First-principles data

We ran DD-RSH-CAM on CKN in Cc, #9 and found that its calculated band gap is 10.41 eV. When full-Heusler Fe2TiGe in Fm-3m is calculated with hybrid DFT (HSE06), the calculated band gap is 1.77 eV.